Simulation summary

[DFT-r2SCAN] In4PAs3 in R3m, -1.2% uniaxial strain along [11-20]: unit-cell edge length c = 42.07 angstrom, density = 5.370 g/cm^3, mean distance to the closest neighbouring atom = 2.604 angstrom, smallest first-neighbour distance of phosphorus = 2.561 angstrom, longest P bond length in the first coordination shell = 2.598 angstrom, average transverse strain = 0.324 %
[DFT-PBEsol] MnNi3Al2 in P4/mmm, -2.25% uniaxial strain along [100]: unit-cell edge length c = 8.608 angstrom, density = 6.736 g/cm^3, mean distance to the closest neighbouring atom = 2.473 angstrom, smallest first-neighbour distance of aluminum = 2.468 angstrom, longest Al bond length in the first coordination shell = 2.485 angstrom, average transverse strain = 0.929 %